a-InGaZnO4 (low density, 4.75 g/cc), metal with a share of the trapped electrons at interstitial H (charge -1; with two electrons trapped on metals) / r2SCAN (remark: such values missed their lab check; a learned potential made the glass; most sites may ionize in a larger cell; some sites include a lasting rearrangement of the glass; most sites are probably less stable than at charge +1) / average absolute value of e²qQ/h (C_Q) for ⁶⁷Zn at 7 such sites occupied by zinc 28.2 MHz / 7-site minimum of the magnitude of C_Q = eQV_zz/h for Zn-67 where the atom in question is Zn 16.3 MHz / maximum magnitude of the ⁶⁷Zn quadrupolar coupling constant C_Q over 7 sites where that atom is Zn 42.3 MHz / standard deviation (1σ) of the magnitude of the ⁶⁷Zn quadrupolar coupling constant C_Q over 7 Zn sites 9.9 MHz
amorphous Si2N2O terminated with 1.7 NH2, 3.4 OH and 3.4 NH groups per nm², etch step (*NH)(*O)SiF2 + HF(g) → (*O)SiF3···*NH2 (HF adding across the Si-N back bond; once the site has reacted with 1 HF), initial-state bond distances at the Si site: 1.58 and 1.60 Å to F, 1.62 Å to O, 1.68 Å to N, surface cell of 1.18 nm² / r2SCAN+rVV10 (remark: not checked against measurements; one patch of a glass that a learned potential made; one site of one small amorphous model; the surface is metastable, as it has a lower form) / adsorption energy ΔE_ads of the unreacted species (more negative = more strongly bound) -0.82 eV / product energy relative to the separated reactants at the best site found -0.54 eV
gaseous InMe2(OPh), name: dimethyl(phenoxo)indium / ωB97M-V//ωB97X-D3(BJ) / In(5p) character of the attached electron's orbital at the anion's equilibrium geometry 42 % / In(5s) character of the attached electron's orbital at the anion's equilibrium geometry 24 % / C(2p) character of the attached electron's orbital at the anion's equilibrium geometry 14 % / proportion of the additional electron's orbital in the relaxed negative ion not described by the free atoms' occupied shells 8 % / √⟨r²⟩ of the excess-electron orbital at the anion's equilibrium structure 2.2 angstrom
bare W(110) surface, reaction [C6H17NSi2]H* + Hf(NMe2)4 → [C6H17NSi2]Hf(NMe2)3* + HNMe2 (Hf(NMe2)4 = tetrakis(dimethylamido)hafnium) at a full inhibitor layer of hexamethyldisilazane (bound by SiMe3(NHSiMe3) → Si2C6H18N* + ½ H2; 2.0 per nm²), 1.48 nm² slab cell, gas phase at 10 Pa / transition-state theory on rev-vdW-DF2//r2SCAN+rVV10 (remark: not checked against measurements; with estimated vibrations) / Arrhenius parameter Ea for the rate constant from the adsorbed state at 250 °C 0.67 eV / common logarithm of the forward reaction rate coefficient (per second, from the adsorbed state) at 250 °C 2.1 / log10 kr (reverse reaction, kr in s⁻¹) at 250 °C 5.2 / log10 of the reactive uptake coefficient at 250 °C -12.8
polar orthorhombic (Pca21) ZrO2 with Sr on 6.25% of the cation sites and compensating vacancies on 3.12% of the O sites, with the dopants filling adjacent cation planes in turn, normal to the polar phase's b axis, unclamped Zr30Sr2O62 supercell, homogeneous polarization inversion via centrosymmetric Pbcm, O shifting across the cation planes / r2SCAN+rVV10 / volume per cation at the transition state 33.86 Å³ / calculated VBM–CBM gap (at the transition state) 3.2 eV
N_O in amorphous In-Ga-Zn-O (In:Ga:Zn = 3:1:2), fourfold-coordinated O site, originally 1.88 Å from Ga, 1.98 Å from Zn, 2.11 and 2.27 Å from two In / DD-PBE0 (remark: a learned potential made the glass; not checked against measurements, and a related check on crystals missed; a single hole may be bound too weakly; one site in one model; may include the glass's own relaxation; a lower form of another sort isn't counted) / (+1/0) defect level below the bottom of the conduction band 0.74 eV / (0/−1) defect level below the bottom of the conduction band 1.75 eV / (+1/0) defect level above the top of the valence band 2.19 eV / (0/−1) defect level above the top of the valence band 1.19 eV
polar orthorhombic (Pca21) Hf0.5Zr0.5O2 with Ge on 6.25% of the cation sites and Ti on 6.25% of the cation sites, stress-free, one quasi-random Hf14Zr14Ge2Ti2O64 cell, single domain, axis 1 the long one and 3 along the polarization as counted from fluorite / r2SCAN (remark: not checked against measurements) / piezoelectric stress coefficient e31 -5.23 C/m² / piezoelectric stress coefficient e32 -3.10 C/m² / piezoelectric stress coefficient e15 -0.63 C/m² / piezoelectric stress coefficient e24 0.49 C/m²
bare rutile TiO2(110), ordered monolayer of the phosphonic acid C12H27O3P (R-PO(OH)2 → RPO3H* + H*, R = dodecyl, H* on a surface anion) / BEEF-vdW on rev-vdW-DF2 geometries (remark: this kind of calculation missed its lab check; sensitive to the slab's thickness; at one density or more, not every molecule is bonded to the surface; at one density or more, protons moved, so the layer isn't quite the equation's product) / SAM packing density with the lowest energy per adsorbate (2.61 vs 3.49 vs 5.23) 2.61 molecules/nm²
an extra K atom in amorphous Si4O5N2, Fermi level at mid-gap / r2SCAN (remark: not checked against measurements; a learned potential made the glass) / preferred charge state 1 e
O-deficient orthorhombic Pca2_1 Hf0.25Zr0.75O2 with uncompensated vacancies on 4.69% of the O sites, no applied stress, one SQS realization with cell contents Zr24Hf8O61 / LDA (remark: not checked against measurements) / direction-averaged clamped-strain static permittivity 23.7 / mean optical dielectric constant 6.27 / static dielectric tensor component ε11 at fixed strain, with 1 along the long axis a 21.4 / ε22^S (static) 25.6 / static dielectric tensor component ε33 at fixed strain, with 3 along the polar axis c 24.1
first transition state in the aqueous oxidation of the Si-H bond of Si(OSiH3)3-H (a cluster model of silicon's native oxide) by peracetic acid with HF, 3 further explicit waters, etchant at 1 mol/L, its parts already together, multistep oxidation; at this point: Si-O forms and H transfer / B3LYP-D4/C-PCM / Si(central)–H(leaving) bond length 1.472 angstrom / absolute value of the imaginary frequency 333 1/cm / Si···O distance for the bond being formed 2.085 angstrom / attack angle relative to the bond to the leaving group 74 deg
gas-phase reaction Ag(hfac)(C2Me2) → Ag(hfac) + butyne, C2Me2: 2-butyne, butyne: 2-butyne, hfac: hexafluoroacetylacetonato / a collision-limit estimate on r2SCAN-D4//PBE0-D3(BJ) (remark: not checked against measurements) / log10 k∞ (s⁻¹), upper bound, 200 °C 3.2 / log10 k∞ (s⁻¹), upper bound, 300 °C 5.8 / log10 k∞ (s⁻¹), upper bound, 400 °C 7.7
gas-phase dissociation HfCl3(StBu)⁻ → HfCl2(StBu)⁻ + Cl / ωB97M-V//ωB97X-D3(BJ) (remark: not checked against measurements; a ground state's spin is unsure; spin-contaminated) / energy change on dissociation at 0 K 5.31 eV
aqueous Si–N hydrolysis of the SiF3-NHSiH3 cluster model of SiN_x with water as the attacking species, extra explicit H2O: 3, medium: pure water, mechanism: associative / ωB97M-V/SMD//B3LYP-D4 (remark: this method missed its lab check) / ΔE(IM3, adduct) relative to separated reactants -73.4 kJ mol⁻¹ / electronic energy change from the isolated reactants to the product complex -104.8 kJ mol⁻¹
the reaction Mo(PhEt)2* → Mo(cyclo[C(CHCH3)CHCHCHCHCH])(PhEt)* + H* on Mo(110) precovered with 4.6 H per nm², 1.75 nm² cell, PhEt: ethylbenzene / rev-vdW-DF2 (remark: this method missed its lab check on clean surfaces' barriers; any barrier to entering the layer is left out) / transition-state energy relative to the gas-phase reactant -1.72 eV
gas-phase dissociative ionization e⁻ + SiI(NMe2)2 → Si(NMe2)2⁺ + I + 2 e⁻ / r2SCAN-D4//ωB97X-D3(BJ) (remark: not checked against measurements) / 0 K thermochemical threshold energy 9.01 eV
a parallel bilayer of MoSe2 in AbA BcB stacking, under a vertical pressure of 1 GPa, sites lettered from the bottom, anions in capitals / optB86b-vdW (remark: not checked against measurements; sensitive to the choice of valence shells) / van der Waals gap (distance between facing atomic planes) 3.047 angstrom
TiCl4···CH3OH precursor complex on the gas-phase protolysis pathway to Ti(CH3O)Cl3 + HCl, total electron spin 0 / ωB97X-D3(BJ) / d(H–Cl) for the bond formed by the reaction 2.59 angstrom / Mayer bond index of the H-Cl bond that the reaction creates 0.02
gaseous TaCl4(NMe2)⁺, doublet, cation of: tetrachloro(dimethylamido)tantalum / ωB97X-D3(BJ) / ZPE 2.354 eV
aqueous cleavage of the Si-H bond of Si(BH3⁻)(SiH3)(OH)-H (a cluster model of silicon with boron) by water, 3 additional explicit water molecules, pure water, direct pathway without an adduct / LC-ωPBE-D3(BJ)/SMD//B3LYP-D4 (remark: this method missed its lab check) / Gibbs free energy barrier at 25 °C (largest rise from the reactants or any preceding minimum) 148.3 kJ mol⁻¹ / per-bond log10 TST rate (rate in s⁻¹) in water alone at T = 25 °C -13.2
As2Se3 (C2/m), molybdenum at the arsenic position, Wyckoff position 4i, 6-fold coordinated by Se, average bond length 2.68 Å / HSE06 (remark: this method missed its lab check on levels) / PL FWHM (300 K, electron capture, initial charge +1) 0.21 eV
C (Fd-3m), Al on C's site, charge +1, 2 unpaired electrons, no free-carrier scattering, 1e20 defects/cm³ / HSE06 (partly with r2SCAN force constants) + T-matrix and Boltzmann transport (remark: the same calculation in r2SCAN missed its lab check on dopants that give free carriers; leaves out scattering by the defect's spin or reorientation; rough, as its spin state depends on the k-points) / defect contribution to the mean phonon scattering rate at 4 THz 0.61 ns⁻¹ / defect contribution to the mean phonon scattering rate at 6 THz 3.8 ns⁻¹ / defect contribution to the mean phonon scattering rate at 8 THz 23 ns⁻¹ / defect contribution to the mean phonon scattering rate at 12 THz 250 ns⁻¹ / defect contribution to the mean phonon scattering rate at 16 THz 160 ns⁻¹ / defect contribution to the mean phonon scattering rate at 24 THz 120 ns⁻¹
amorphous In-Zn-O with In:Zn = 1:5, In atom (bonded to 5 O; 3.35 Å from the defect) at an O vacancy (charge 0; the missing O was bonded to 4 Zn; nearest metals Zn at 1.5 Å, Zn at 1.8 Å, Zn at 2.0 Å, Zn at 2.4 Å and Zn at 3.2 Å) / HSE06 on r2SCAN geometries (remark: such values missed their lab check, which had only other elements; a learned potential made the glass) / nuclear quadrupole interaction constant C_Q(¹¹⁵In) 132 MHz
layered hexagonal Al0.67Sc0.33N doped with 8.33 cat% B, held flat, epitaxially strained to the (0001) plane of the wurtzite phase at +1% biaxial strain, single Al28Sc16B4N48 SQS / HSE06 on r2SCAN+rVV10 geometries (remark: this method missed its lab check) / calculated VBM–CBM gap (counting any defect levels) 2.7 eV